Simulation summary

hybrid DFT (HSE06) gives substitutional Mo on the Si site in 3C-CSi (3C polytype, charge 0, spin 1, about Td symmetry, nucleus: C with 4 Si at 1.88 to 1.89 Å, 4.78 Å from the atom with the most spin, mean of 12 alike) a principal ¹³C hyperfine value (smallest in size) of 1.58 MHz, a principal ¹³C hyperfine value (middle in size) of 1.63 MHz, a principal ¹³C hyperfine value (largest in size) of 2.34 MHz and a core-polarization part of the isotropic ¹³C hyperfine coupling of -0.04 MHz.
hybrid DFT (HSE06) predicts that S on a lattice site in cubic diamond (C) (charge -1, spin 1/2, about C2v symmetry, nucleus: C with 4 C at 1.53 to 1.58 Å, 2.67 Å from the atom with the most spin, mean of 2 alike) (remark: probably depends on the cell's size) has a principal ¹³C hyperfine value (smallest in size) of 72.3 MHz, a principal ¹³C hyperfine value (middle in size) of 72.9 MHz, a principal ¹³C hyperfine value (largest in size) of 74.3 MHz and a core-polarization part of the isotropic ¹³C hyperfine coupling of 1.63 MHz.